MACE-MPA-0 (machine-learned potential) gives tetragonal BaAl2PbO6 [P4/mmm, No. 123] a shear modulus (VRH average) of 50.18 GPa, a modulus of elasticity (Hill average) of 133.4 GPa, an elastic constant C11 of 168.6 GPa, an elastic constant C12 of 127.4 GPa, an elastic constant C13 of 96.33 GPa and an elastic constant C33 of 192.3 GPa. r2SCAN meta-GGA predicts that cubic BaSrHf2O6 [Fm-3m, No. 225] has an enthalpy of formation of -3.73 eV atom⁻¹. SevenNet-0 (machine-learned potential) gives orthorhombic Al2GaBNSb3 [Amm2, No. 38] an enthalpy of formation of -0.04 eV atom⁻¹. DFT (PBE) gives rhombohedral In7Sb5As2 [R3m, No. 160] a volume of 35.0 Å³/atom.